[LDA] ordered TiSe0.5S2.5 in Pm, monoclinic (remark: doubtful: it includes the strain energy of another functional's geometry): ΔE_mix vs. P21/m TiS3 and P21/m TiSe3 = 3.938 meV per atom